Relaxed structures from a DFT study of Mn substituting for Ir at the coincidence interface of IrAl(110) with Ta-terminated WC-type TaN(0001)

They can include metastable forms and reference structures, such as a clean host or a free molecule. Learned potentials proposed many of the starting structures, and made any amorphous part.

A periodic cell (Al54Ir53MnN48Ta64, net moment 2.1 μB), relaxed in r2SCAN with the first 50 atoms held:
220
Lattice="8.9807 4.2335 0 -8.9807 8.4671 0 -0.5475 1.3397 24.128" pbc="T T T"
Ir -3.8 4.729 0.184
Ir -0.781 4.679 0.174
Ir 2.305 4.663 0.249
Al 0.721 6.828 0.224
Al 3.76 6.801 0.234
Al -5.242 6.853 0.241
Al -2.272 6.851 0.223
Ir -0.743 9.007 0.238
Ir 2.211 8.989 0.209
Al -2.178 2.548 0.258
Al 0.869 2.566 0.292
Al 3.873 2.607 0.28
Ir 5.349 4.683 0.311
Ir 8.356 4.711 0.299
Ir -6.637 8.971 0.268
Ir -3.69 8.994 0.253
Al -2.155 11.092 0.263
Al 0.787 11.089 0.253
N 6.431 4.882 20.532
N 3.621 5.139 20.525
N 0.834 5.423 20.512
N -1.95 5.707 20.502
N -4.744 5.977 20.511
N 5.324 7.54 20.527
N 2.542 7.819 20.501
N -0.244 8.087 20.492
N -3.048 8.346 20.498
N -5.87 8.606 20.514
N 1.433 10.465 20.53
N -1.383 10.711 20.544
N 0.279 13.097 20.529
N 1.943 2.751 20.558
N -0.867 3.027 20.556
N -4.211 10.957 20.553
Ta -1.684 7.385 21.946
Ta 0.398 1.987 22.042
Ta 4.907 4.146 22.007
Ta 2.093 4.402 21.99
Ta -0.686 4.708 21.983
Ta -3.432 4.993 21.979
Ta 6.559 6.486 22.028
Ta 3.816 6.78 21.996
Ta 1.089 7.094 21.966
Ta -4.498 7.653 21.966
Ta -7.346 7.911 21.991
Ta 2.78 9.493 21.986
Ta -0.026 9.739 22.005
Ta -2.857 9.975 22.02
Ta -5.717 10.211 22.03
Ta -1.227 12.38 22.002
Al -2.227 4.696 2.301
Al 0.778 4.698 2.307
Al 0.778 8.942 2.349
Al 3.761 8.934 2.322
Ir -0.696 2.581 2.405
Ir 2.311 2.576 2.435
Al 3.792 4.703 2.356
Al 6.8 4.706 2.397
Ir -6.693 6.839 2.423
Ir -3.712 6.832 2.391
Ir -0.726 6.82 2.367
Ir 2.269 6.819 2.368
Ir 5.275 6.82 2.386
Al -8.166 8.943 2.411
Al -5.178 8.947 2.4
Al -2.199 8.947 2.377
Ir -3.677 11.051 2.457
Ir -0.693 11.065 2.451
Al -2.2 2.589 4.489
Al 0.798 2.59 4.511
Al 3.794 2.588 4.531
Ir -3.701 4.707 4.475
Ir -0.707 4.705 4.473
Ir 2.287 4.704 4.49
Ir 5.284 4.706 4.517
Ir 8.282 4.708 4.538
Al -5.197 6.823 4.508
Al -2.206 6.819 4.484
Al 0.787 6.819 4.469
Al 3.782 6.821 4.472
Ir -6.687 8.94 4.545
Ir -3.695 8.935 4.532
Ir -0.703 8.935 4.51
Ir 2.287 8.94 4.487
Al -2.195 11.055 4.538
Al 0.794 11.057 4.529
Ir -0.701 2.585 6.614
Ir 2.288 2.589 6.638
Al -2.194 4.705 6.584
Al 0.796 4.707 6.596
Al 3.782 4.707 6.616
Al 6.776 4.703 6.636
Ir -6.692 6.825 6.637
Ir -3.697 6.824 6.607
Ir -0.7 6.825 6.586
Ir 2.294 6.824 6.579
Ir 5.287 6.819 6.591
Al -2.201 8.94 6.635
Al 0.798 8.941 6.613
Al 3.796 8.94 6.592
Ir -3.701 11.056 6.648
Ir -0.704 11.055 6.649
Al -8.187 8.937 6.661
Al -5.203 8.938 6.659
Al -2.198 2.597 8.747
Ir -3.675 4.7 8.668
Ir -0.692 4.714 8.67
Ir 2.293 4.709 8.714
Ir 5.274 4.717 8.726
Ir 8.253 4.704 8.748
Al -2.179 6.822 8.728
Al 0.819 6.823 8.711
Al 3.801 6.828 8.72
Ir -3.702 8.936 8.736
Ir -0.693 8.932 8.717
Ir 2.312 8.927 8.684
Al 0.785 2.603 8.789
Al 3.767 2.592 8.808
Al -5.19 6.825 8.768
Ir -6.713 8.968 8.795
Al -2.22 11.046 8.818
Al 0.787 11.053 8.815
Ir -3.631 6.8 10.811
Ir -0.621 6.821 10.82
Al 0.87 8.911 10.826
Al 3.877 8.953 10.837
Ir -0.736 2.645 10.876
Al -2.148 4.735 10.858
Al 0.799 4.733 10.86
Al 3.742 4.739 10.874
Al 6.707 4.731 10.895
Ir -6.668 6.768 10.879
Ir 2.346 6.861 10.855
Ir 5.286 6.872 10.87
Al -8.291 8.929 10.898
Al -5.199 8.912 10.901
Al -2.173 8.898 10.862
Ir -0.766 11.028 10.944
Ir -3.787 11.078 10.926
Mn 2.226 2.618 11.005
Ta 2.192 4.457 13.249
Ta -0.66 4.696 13.241
Ta -3.511 4.933 13.243
Ta 6.677 6.527 13.233
Ta 3.818 6.773 13.223
Ta 0.959 7.018 13.208
Ta -1.853 7.276 13.219
Ta 0.533 2.062 13.252
Ta 5.03 4.211 13.271
Ta -4.592 7.566 13.256
Ta -7.325 7.907 13.271
Ta 2.654 9.439 13.259
Ta -0.121 9.743 13.261
Ta -2.87 10.017 13.267
Ta -5.641 10.286 13.27
Ta -1.131 12.411 13.301
N 1.99 2.787 14.729
N -0.83 3.034 14.711
N 6.486 4.904 14.75
N 3.666 5.162 14.737
N 0.836 5.419 14.72
N -1.987 5.669 14.713
N -4.795 5.932 14.724
N 5.327 7.513 14.701
N 2.503 7.779 14.69
N -0.305 8.055 14.691
N -3.092 8.334 14.719
N -5.878 8.611 14.747
N 1.397 10.453 14.731
N -1.389 10.735 14.744
N -4.18 11.005 14.736
N -8.667 8.881 14.757
Ta 1.025 7.087 16.147
Ta 0.481 2.072 16.178
Ta 4.972 4.188 16.18
Ta 2.159 4.448 16.167
Ta -0.655 4.707 16.155
Ta -3.465 4.967 16.154
Ta 6.65 6.564 16.168
Ta 3.837 6.823 16.158
Ta -1.779 7.353 16.151
Ta -4.58 7.621 16.166
Ta -7.379 7.89 16.181
Ta 2.711 9.467 16.161
Ta -0.09 9.737 16.168
Ta -2.89 10.007 16.175
Ta -5.693 10.275 16.18
Ta -1.2 12.391 16.19
N 1.968 2.776 17.636
N -0.842 3.038 17.63
N 6.458 4.893 17.641
N 3.649 5.154 17.63
N 0.841 5.418 17.616
N -1.964 5.682 17.61
N -4.767 5.949 17.614
N 5.332 7.534 17.621
N 2.528 7.801 17.611
N -0.275 8.068 17.607
N -3.08 8.334 17.614
N -5.885 8.6 17.629
N -8.692 8.865 17.641
N 1.409 10.451 17.622
N -1.396 10.716 17.632
N -4.203 10.98 17.637
Ta 0.465 2.063 19.097
Ta 4.955 4.176 19.096
Ta 2.148 4.44 19.084
Ta -0.654 4.707 19.074
Ta -3.454 4.976 19.07
Ta 6.639 6.56 19.09
Ta 3.837 6.826 19.075
Ta 1.039 7.095 19.061
Ta -1.761 7.362 19.057
Ta -4.567 7.627 19.071
Ta -7.379 7.891 19.088
Ta 2.726 9.479 19.072
Ta -0.078 9.745 19.079
Ta -2.887 10.006 19.087
Ta -5.701 10.267 19.094
Ta -1.213 12.384 19.098

A slab (Al54Ir53MnN48Ta64, net moment 3.9 μB), relaxed in r2SCAN with the first 50 atoms held:
220
Lattice="8.9807 4.2335 0 -8.9807 8.4671 0 0 0 34.85" pbc="T T F"
N -1.95 5.707 13.745
N 2.542 7.819 13.743
N -0.244 8.087 13.735
N -3.048 8.346 13.741
N 0.279 0.396 13.771
N 4.77 2.49 13.796
N 1.943 2.751 13.801
N -0.867 3.027 13.798
N 6.431 4.882 13.774
N 3.621 5.139 13.768
N 0.834 5.423 13.755
N -4.744 5.977 13.754
N 5.324 7.54 13.77
N -5.87 8.606 13.757
N 1.433 10.465 13.773
N -1.383 10.711 13.787
Ta 7.754 3.913 15.245
Ta 4.907 4.146 15.25
Ta 2.093 4.402 15.232
Ta -0.686 4.708 15.226
Ta -3.432 4.993 15.222
Ta 3.816 6.78 15.239
Ta 1.089 7.094 15.209
Ta -1.684 7.385 15.189
Ta -4.498 7.653 15.209
Ta -7.346 7.911 15.234
Ta 2.78 9.493 15.228
Ta -0.026 9.739 15.248
Ta 3.264 1.744 15.273
Ta 0.398 1.987 15.285
Ta 6.559 6.486 15.271
Ta -2.857 9.975 15.262
Ir -1.328 6.019 17.545
Ir 1.797 1.844 17.639
Al -2.725 3.888 17.629
Al 6.279 3.965 17.634
Ir 1.757 6.003 17.62
Ir -4.348 6.069 17.555
Al 3.213 8.14 17.605
Al -5.789 8.193 17.612
Al -2.82 8.19 17.594
Al 0.174 8.168 17.595
Ir -4.238 10.334 17.624
Ir -1.291 10.347 17.609
Ir 1.663 10.329 17.58
Al 0.239 12.428 17.623
Ir -1.173 1.817 17.67
Al 0.322 3.906 17.663
Al 3.326 3.947 17.651
Ir 4.801 6.023 17.682
Ta 3.279 1.808 6.509
Ta 0.472 2.071 6.51
Ta -2.334 2.334 6.508
Ta 7.769 3.925 6.51
Ta 4.963 4.188 6.51
Ta 2.157 4.451 6.507
Ta -0.649 4.716 6.504
Ta -3.456 4.981 6.502
Ta 3.841 6.833 6.505
Ta 1.035 7.098 6.501
Ta -1.772 7.364 6.5
Ta -4.579 7.629 6.502
Ta -7.386 7.894 6.507
Ta 2.719 9.481 6.502
Ta -0.088 9.747 6.503
Ta -2.895 10.011 6.506
N 0.283 0.398 7.984
N 4.774 2.515 7.984
N 1.967 2.778 7.985
N -0.839 3.042 7.984
N 6.457 4.895 7.986
N 3.651 5.159 7.983
N 0.846 5.423 7.979
N -1.96 5.689 7.976
N -4.766 5.955 7.976
N 5.336 7.54 7.98
N 2.531 7.806 7.977
N -0.275 8.072 7.975
N -3.082 8.338 7.976
N -5.89 8.602 7.981
N 1.408 10.454 7.978
N -1.399 10.719 7.981
Ta 3.28 1.801 9.416
Ta 0.472 2.064 9.418
Ta -2.334 2.328 9.415
Ta 7.771 3.918 9.416
Ta 4.963 4.18 9.416
Ta 2.157 4.444 9.413
Ta -0.648 4.709 9.409
Ta -3.453 4.975 9.406
Ta 3.842 6.826 9.409
Ta 1.038 7.092 9.403
Ta -1.768 7.358 9.401
Ta -4.575 7.624 9.405
Ta -7.383 7.888 9.412
Ta 2.722 9.475 9.405
Ta -0.084 9.741 9.408
Ta -2.892 10.005 9.412
N 0.283 0.394 10.876
N 4.774 2.51 10.876
N 1.964 2.772 10.877
N -0.843 3.036 10.876
N 6.455 4.889 10.878
N 3.649 5.152 10.874
N 0.844 5.419 10.866
N -1.959 5.687 10.861
N -4.762 5.955 10.861
N 5.335 7.536 10.87
N 2.534 7.805 10.862
N -0.269 8.073 10.857
N -3.077 8.337 10.859
N -5.888 8.599 10.868
N 1.413 10.454 10.865
N -1.396 10.717 10.871
Ta 3.279 1.799 12.335
Ta 0.464 2.061 12.34
Ta -2.342 2.325 12.334
Ta 7.767 3.916 12.336
Ta 4.955 4.175 12.337
Ta 2.148 4.439 12.328
Ta -0.653 4.707 12.321
Ta -3.453 4.978 12.316
Ta 3.838 6.826 12.322
Ta 1.041 7.096 12.309
Ta -1.759 7.364 12.303
Ta -4.567 7.629 12.313
Ta -7.38 7.892 12.328
Ta 2.728 9.482 12.316
Ta -0.077 9.747 12.321
Ta -2.888 10.007 12.328
Al -5.767 6.038 19.701
Al -2.777 6.036 19.681
Al 0.229 6.04 19.684
Al 3.242 6.046 19.73
Ir -1.274 8.158 19.735
Ir 1.72 8.162 19.737
Al 0.231 10.279 19.724
Al 0.266 1.815 19.781
Al 3.256 1.817 19.77
Ir -1.244 3.923 19.771
Ir 1.762 3.915 19.798
Ir 4.755 3.924 19.818
Ir 7.74 3.937 19.811
Al 6.251 6.048 19.769
Ir -7.24 8.175 19.785
Ir -4.259 8.169 19.756
Ir 4.725 8.162 19.754
Al -2.746 10.283 19.75
Ir -4.254 6.045 21.844
Ir -1.256 6.045 21.838
Ir 1.737 6.047 21.847
Ir -1.247 1.816 21.891
Ir 1.749 1.809 21.897
Al -2.753 3.933 21.868
Al 0.249 3.932 21.881
Al 3.247 3.929 21.898
Al 6.237 3.926 21.897
Ir 4.733 6.051 21.875
Al -5.744 8.156 21.879
Al -2.752 8.154 21.862
Al 0.236 8.156 21.858
Al 3.228 8.162 21.858
Ir -4.242 10.267 21.885
Ir -1.25 10.269 21.869
Ir 1.736 10.274 21.859
Al 0.248 12.393 21.892
Al 0.259 1.814 24.023
Al 3.233 1.811 24.024
Ir -1.25 3.928 23.965
Ir 1.743 3.931 23.983
Ir 4.738 3.922 23.981
Ir 7.731 3.924 23.977
Al -5.755 6.037 24
Al -2.748 6.043 23.979
Al 0.241 6.046 23.988
Al 3.235 6.046 23.997
Al 6.228 6.046 24
Ir -7.239 8.155 23.978
Ir -4.246 8.154 23.965
Ir -1.255 8.16 23.961
Ir 1.737 8.159 23.965
Ir 4.729 8.167 23.958
Al -2.747 10.272 23.998
Al 0.252 10.268 24.009
Ir -4.248 6.04 26.041
Ir -1.257 6.047 26.032
Ir 4.736 6.042 26.039
Ir 1.746 1.75 26.113
Ir -1.251 1.812 26.051
Al -2.751 3.928 26.111
Al 0.248 3.931 26.145
Al 3.24 3.928 26.149
Ir 1.739 6.045 26.054
Al -5.728 8.157 26.125
Al -2.773 8.153 26.141
Al 0.241 8.157 26.137
Al 3.231 8.157 26.137
Ir -4.237 10.278 26.057
Ir -1.258 10.269 26.053
Ir 1.738 10.33 26.1
Al 0.233 12.389 26.13
Al 6.257 3.929 26.15
Ir 1.747 3.918 28.131
Ir 7.832 3.927 28.148
Ir -1.288 3.965 28.113
Ir 4.786 3.964 28.122
Ir -1.303 8.122 28.115
Ir 4.768 8.123 28.11
Ir -4.349 8.156 28.144
Ir 1.734 8.169 28.125
Al 0.143 1.916 28.34
Al 3.351 1.912 28.343
Al -5.644 5.937 28.332
Al 0.244 6.041 28.343
Al 3.234 6.047 28.346
Al 0.135 10.174 28.337
Al -2.785 6.047 28.368
Al 6.264 6.041 28.375
Mn -7.237 8.16 28.352
Al -2.748 10.275 28.363

A slab (Al54Ir53MnN48Ta64, net moment 3.8 μB), relaxed in r2SCAN with the first 50 atoms held:
220
Lattice="8.9807 4.2335 0 -8.9807 8.4671 0 0 0 34.85" pbc="T T F"
N -1.95 5.707 13.745
N 2.542 7.819 13.743
N -0.244 8.087 13.735
N -3.048 8.346 13.741
N 0.279 0.396 13.771
N 4.77 2.49 13.796
N 1.943 2.751 13.801
N -0.867 3.027 13.798
N 6.431 4.882 13.774
N 3.621 5.139 13.768
N 0.834 5.423 13.755
N -4.744 5.977 13.754
N 5.324 7.54 13.77
N -5.87 8.606 13.757
N 1.433 10.465 13.773
N -1.383 10.711 13.787
Ta 7.754 3.913 15.245
Ta 4.907 4.146 15.25
Ta 2.093 4.402 15.232
Ta -0.686 4.708 15.226
Ta -3.432 4.993 15.222
Ta 3.816 6.78 15.239
Ta 1.089 7.094 15.209
Ta -1.684 7.385 15.189
Ta -4.498 7.653 15.209
Ta -7.346 7.911 15.234
Ta 2.78 9.493 15.228
Ta -0.026 9.739 15.248
Ta 3.264 1.744 15.273
Ta 0.398 1.987 15.285
Ta 6.559 6.486 15.271
Ta -2.857 9.975 15.262
Ir -1.328 6.019 17.545
Ir 1.797 1.844 17.639
Al -2.725 3.888 17.629
Al 6.279 3.965 17.634
Ir 1.757 6.003 17.62
Ir -4.348 6.069 17.555
Al 3.213 8.14 17.605
Al -5.789 8.193 17.612
Al -2.82 8.19 17.594
Al 0.174 8.168 17.595
Ir -4.238 10.334 17.624
Ir -1.291 10.347 17.609
Ir 1.663 10.329 17.58
Al 0.239 12.428 17.623
Ir -1.173 1.817 17.67
Al 0.322 3.906 17.663
Al 3.326 3.947 17.651
Ir 4.801 6.023 17.682
Ta 3.279 1.808 6.509
Ta 0.472 2.071 6.51
Ta -2.334 2.334 6.509
Ta 7.769 3.925 6.51
Ta 4.963 4.188 6.51
Ta 2.157 4.451 6.508
Ta -0.649 4.716 6.504
Ta -3.456 4.981 6.502
Ta 3.841 6.833 6.505
Ta 1.035 7.098 6.501
Ta -1.772 7.364 6.5
Ta -4.579 7.629 6.503
Ta -7.386 7.894 6.507
Ta 2.719 9.481 6.502
Ta -0.088 9.746 6.503
Ta -2.895 10.011 6.506
N 0.283 0.398 7.984
N 4.774 2.515 7.984
N 1.967 2.778 7.985
N -0.839 3.042 7.984
N 6.457 4.895 7.986
N 3.651 5.159 7.983
N 0.845 5.423 7.979
N -1.96 5.689 7.976
N -4.766 5.955 7.976
N 5.336 7.54 7.98
N 2.531 7.806 7.977
N -0.275 8.072 7.975
N -3.082 8.338 7.976
N -5.89 8.602 7.981
N 1.408 10.454 7.978
N -1.399 10.719 7.981
Ta 3.28 1.801 9.416
Ta 0.472 2.064 9.418
Ta -2.334 2.328 9.415
Ta 7.771 3.918 9.416
Ta 4.963 4.18 9.416
Ta 2.157 4.444 9.413
Ta -0.648 4.709 9.409
Ta -3.453 4.975 9.406
Ta 3.842 6.826 9.409
Ta 1.038 7.092 9.403
Ta -1.768 7.358 9.401
Ta -4.575 7.624 9.405
Ta -7.383 7.888 9.412
Ta 2.722 9.475 9.405
Ta -0.084 9.741 9.408
Ta -2.892 10.005 9.412
N 0.283 0.394 10.876
N 4.774 2.51 10.876
N 1.964 2.772 10.877
N -0.843 3.036 10.876
N 6.455 4.889 10.878
N 3.649 5.152 10.874
N 0.844 5.419 10.866
N -1.959 5.687 10.861
N -4.762 5.955 10.861
N 5.335 7.536 10.87
N 2.534 7.805 10.862
N -0.269 8.073 10.857
N -3.077 8.337 10.859
N -5.888 8.599 10.868
N 1.413 10.454 10.865
N -1.396 10.717 10.871
Ta 3.279 1.799 12.335
Ta 0.464 2.061 12.34
Ta -2.342 2.325 12.334
Ta 7.767 3.916 12.336
Ta 4.955 4.175 12.337
Ta 2.148 4.439 12.328
Ta -0.653 4.707 12.321
Ta -3.453 4.978 12.316
Ta 3.838 6.826 12.322
Ta 1.041 7.096 12.309
Ta -1.759 7.364 12.303
Ta -4.567 7.629 12.313
Ta -7.38 7.892 12.328
Ta 2.728 9.482 12.316
Ta -0.077 9.747 12.321
Ta -2.888 10.007 12.328
Al -5.768 6.037 19.698
Al -2.775 6.035 19.68
Al 0.229 6.039 19.684
Al 3.243 6.046 19.732
Ir -1.275 8.157 19.735
Ir 1.721 8.158 19.738
Al -2.746 10.283 19.747
Al 0.231 10.277 19.723
Al 0.266 1.816 19.78
Al 3.254 1.817 19.77
Ir -1.246 3.923 19.772
Ir 1.763 3.918 19.799
Ir 4.755 3.925 19.821
Ir 7.739 3.937 19.813
Al 6.25 6.048 19.769
Ir -7.24 8.174 19.785
Ir -4.26 8.168 19.752
Ir 4.726 8.16 19.757
Ir -4.252 6.046 21.843
Ir -1.258 6.042 21.841
Ir -1.249 1.817 21.891
Ir 1.748 1.811 21.893
Al -2.757 3.934 21.873
Al 0.247 3.932 21.879
Al 3.25 3.927 21.901
Al 6.233 3.924 21.904
Ir 1.738 6.046 21.854
Ir 4.735 6.049 21.881
Al -5.744 8.156 21.878
Al -2.752 8.152 21.864
Al 0.236 8.153 21.853
Al 3.236 8.162 21.862
Ir -4.24 10.267 21.886
Ir -1.253 10.268 21.867
Ir 1.738 10.271 21.851
Al 0.249 12.392 21.89
Al 0.238 1.809 24.018
Al 3.242 1.805 24.009
Ir -1.25 3.932 23.968
Ir 1.739 3.926 23.976
Ir 7.729 3.922 23.978
Ir 4.736 3.957 24.019
Al -5.742 6.041 23.984
Al -2.751 6.042 23.981
Al 0.249 6.044 23.993
Al 3.237 6.045 23.994
Al 6.227 6.047 24.006
Ir 4.733 8.133 23.997
Ir -7.243 8.155 23.974
Ir -4.246 8.152 23.97
Ir -1.249 8.152 23.959
Ir 1.74 8.159 23.955
Al -2.748 10.269 24.002
Al 0.245 10.271 23.988
Ir -4.249 6.04 26.044
Ir 1.79 6.041 26.043
Ir -1.243 6.051 26.041
Ir -1.242 10.259 26.046
Ir 1.732 10.283 26.04
Ir -1.303 1.809 26.052
Ir 1.732 1.795 26.055
Al 0.244 3.926 26.144
Al 3.198 3.876 26.142
Al 6.272 3.874 26.143
Al -2.712 3.973 26.13
Al 0.256 8.15 26.137
Al -5.742 8.154 26.146
Al -2.748 8.154 26.142
Al 3.199 8.205 26.125
Ir -4.242 10.271 26.057
Al 0.234 12.394 26.149
Mn 4.732 6.04 26.255
Ir -1.247 3.928 28.133
Ir 1.73 3.918 28.137
Ir 7.73 3.92 28.141
Ir 4.733 4.013 28.094
Ir 4.735 8.063 28.083
Ir -7.25 8.156 28.127
Ir -4.245 8.153 28.126
Ir -1.239 8.151 28.121
Ir 1.743 8.157 28.131
Al 3.238 1.807 28.33
Al -5.747 6.037 28.321
Al -2.749 6.036 28.319
Al -2.742 10.271 28.329
Al 0.244 1.805 28.375
Al 0.243 6.04 28.366
Al 0.246 10.27 28.363
Al 3.135 6.037 28.517
Al 6.331 6.041 28.519

A slab (Al54Ir53MnN48Ta64, net moment 2.5 μB), relaxed in r2SCAN with the first 50 atoms held:
220
Lattice="8.9807 4.2335 0 -8.9807 8.4671 0 0 0 34.85" pbc="T T F"
N -1.95 5.707 13.745
N 2.542 7.819 13.743
N -0.244 8.087 13.735
N -3.048 8.346 13.741
N 0.279 0.396 13.771
N 4.77 2.49 13.796
N 1.943 2.751 13.801
N -0.867 3.027 13.798
N 6.431 4.882 13.774
N 3.621 5.139 13.768
N 0.834 5.423 13.755
N -4.744 5.977 13.754
N 5.324 7.54 13.77
N -5.87 8.606 13.757
N 1.433 10.465 13.773
N -1.383 10.711 13.787
Ta 7.754 3.913 15.245
Ta 4.907 4.146 15.25
Ta 2.093 4.402 15.232
Ta -0.686 4.708 15.226
Ta -3.432 4.993 15.222
Ta 3.816 6.78 15.239
Ta 1.089 7.094 15.209
Ta -1.684 7.385 15.189
Ta -4.498 7.653 15.209
Ta -7.346 7.911 15.234
Ta 2.78 9.493 15.228
Ta -0.026 9.739 15.248
Ta 3.264 1.744 15.273
Ta 0.398 1.987 15.285
Ta 6.559 6.486 15.271
Ta -2.857 9.975 15.262
Ir -1.328 6.019 17.545
Ir 1.797 1.844 17.639
Al -2.725 3.888 17.629
Al 6.279 3.965 17.634
Ir 1.757 6.003 17.62
Ir -4.348 6.069 17.555
Al 3.213 8.14 17.605
Al -5.789 8.193 17.612
Al -2.82 8.19 17.594
Al 0.174 8.168 17.595
Ir -4.238 10.334 17.624
Ir -1.291 10.347 17.609
Ir 1.663 10.329 17.58
Al 0.239 12.428 17.623
Ir -1.173 1.817 17.67
Al 0.322 3.906 17.663
Al 3.326 3.947 17.651
Ir 4.801 6.023 17.682
Mn -6.05 6.846 4.305
Ta 3.278 1.811 6.498
Ta 0.471 2.067 6.51
Ta -2.33 2.337 6.508
Ta 7.768 3.924 6.505
Ta 4.964 4.189 6.504
Ta 2.16 4.452 6.507
Ta -0.647 4.711 6.499
Ta -3.454 4.98 6.486
Ta 3.843 6.832 6.502
Ta 1.037 7.094 6.496
Ta -1.773 7.365 6.497
Ta -4.564 7.634 6.513
Ta -7.397 7.899 6.515
Ta 2.716 9.456 6.516
Ta -0.093 9.742 6.49
Ta -2.894 10.005 6.504
N 0.275 0.405 7.987
N 4.773 2.518 7.978
N 1.968 2.78 7.98
N -0.838 3.042 7.982
N 6.458 4.894 7.982
N 3.653 5.159 7.98
N 0.845 5.423 7.976
N -1.959 5.686 7.968
N -4.76 5.951 7.974
N 5.339 7.538 7.975
N 2.529 7.793 7.98
N -0.277 8.069 7.969
N -3.072 8.344 7.98
N -5.89 8.609 7.981
N 1.401 10.452 7.977
N -1.401 10.717 7.974
Ta 3.28 1.802 9.415
Ta 0.473 2.065 9.419
Ta -2.333 2.328 9.415
Ta 7.77 3.917 9.416
Ta 4.963 4.181 9.415
Ta 2.157 4.444 9.413
Ta -0.649 4.709 9.407
Ta -3.453 4.975 9.404
Ta 3.843 6.825 9.41
Ta 1.037 7.091 9.404
Ta -1.768 7.358 9.402
Ta -4.575 7.624 9.408
Ta -7.383 7.888 9.414
Ta 2.722 9.476 9.409
Ta -0.084 9.741 9.407
Ta -2.892 10.006 9.412
N 0.283 0.394 10.877
N 4.774 2.511 10.875
N 1.964 2.772 10.877
N -0.843 3.037 10.875
N 6.455 4.889 10.878
N 3.649 5.153 10.873
N 0.844 5.419 10.865
N -1.959 5.686 10.86
N -4.762 5.955 10.861
N 5.335 7.536 10.869
N 2.534 7.804 10.862
N -0.27 8.073 10.856
N -3.077 8.338 10.86
N -5.888 8.6 10.868
N 1.412 10.454 10.865
N -1.396 10.717 10.87
Ta 3.279 1.799 12.335
Ta 0.464 2.061 12.34
Ta -2.342 2.325 12.334
Ta 7.767 3.916 12.336
Ta 4.955 4.175 12.336
Ta 2.148 4.439 12.328
Ta -0.653 4.707 12.321
Ta -3.453 4.978 12.316
Ta 3.839 6.826 12.322
Ta 1.04 7.096 12.309
Ta -1.76 7.364 12.303
Ta -4.566 7.629 12.314
Ta -7.38 7.892 12.329
Ta 2.728 9.482 12.317
Ta -0.077 9.747 12.321
Ta -2.888 10.007 12.328
Al -5.767 6.041 19.701
Al -2.778 6.037 19.68
Al 0.228 6.042 19.682
Al 3.243 6.046 19.727
Ir -1.276 8.159 19.735
Ir 1.72 8.164 19.733
Al 0.231 10.28 19.725
Al 0.266 1.813 19.781
Al 3.255 1.816 19.771
Ir -1.245 3.923 19.77
Ir 1.762 3.914 19.794
Ir 4.757 3.923 19.818
Ir 7.741 3.936 19.815
Al 6.252 6.047 19.769
Ir -7.24 8.175 19.789
Ir -4.261 8.17 19.759
Ir 4.725 8.162 19.752
Al -2.746 10.283 19.751
Ir -4.255 6.045 21.843
Ir -1.258 6.047 21.835
Ir 1.736 6.048 21.833
Ir -1.247 1.817 21.89
Ir 1.747 1.809 21.895
Al -2.753 3.933 21.867
Al 0.246 3.934 21.877
Al 3.245 3.93 21.891
Al 6.247 3.926 21.909
Ir 4.734 6.049 21.872
Al -5.748 8.157 21.895
Al -2.761 8.155 21.874
Al 0.238 8.156 21.851
Al 3.231 8.161 21.855
Ir -4.243 10.271 21.884
Ir -1.249 10.267 21.868
Ir 1.737 10.275 21.857
Al 0.252 12.392 21.908
Ir 1.74 8.151 23.948
Al 0.251 1.806 24.015
Al 3.235 1.801 24.015
Ir -1.253 3.93 23.963
Ir 1.74 3.94 23.966
Ir 4.73 3.924 23.977
Ir 7.735 3.924 23.993
Al -5.748 6.046 23.992
Al -2.748 6.046 23.977
Al 0.244 6.045 23.979
Al 3.231 6.048 23.988
Al 6.226 6.045 23.998
Ir -7.239 8.156 23.996
Ir -4.25 8.155 23.981
Ir -1.247 8.159 23.957
Ir 4.731 8.167 23.957
Al -2.747 10.272 23.994
Al 0.251 10.278 24
Ir -1.258 1.802 26.041
Ir -1.248 6.043 26.03
Ir 4.726 6.046 26.038
Ir -4.242 6.051 26.03
Ir -4.242 10.264 26.045
Ir -1.254 10.284 26.04
Ir 1.74 1.766 26.071
Al -2.751 3.929 26.126
Al 0.246 3.924 26.133
Al 3.223 3.923 26.138
Al 6.214 3.924 26.13
Ir 1.739 6.045 26.054
Al -2.731 8.159 26.12
Al 0.259 8.164 26.127
Al 3.232 8.166 26.126
Ir 1.742 10.316 26.059
Al -5.807 8.157 26.302
Al 0.311 12.391 26.308
Ir -1.259 3.939 28.112
Ir 1.724 3.86 28.126
Ir 4.705 3.945 28.119
Ir 7.65 3.929 28.129
Ir -1.223 8.139 28.113
Ir 4.737 8.149 28.109
Ir -4.166 8.153 28.123
Ir 1.755 8.226 28.12
Al 0.167 1.796 28.27
Al 3.308 1.794 28.272
Al -2.724 6.024 28.343
Al 0.275 6.042 28.337
Al 3.203 6.045 28.34
Al -5.669 6.058 28.262
Al 0.177 10.289 28.269
Al 6.203 6.062 28.35
Al -2.748 10.275 28.367
